First-principles data

[GGA-PBEsol] GaInAsP (I212121): E_mix (ref. InGaP2 and InGaAs2, both P-4m2) = 3.204 meV/atom